First-principles data

PBEsol+DMFT run on S₄Se₄Sn₃Ti in No. 5, neutral V_Se (site 1 of 2), 24-site supercell finished: largest paramagnetic-state d-shell local moment at long times = 0.088 μB, max. instantaneous d moment = 1.463 μB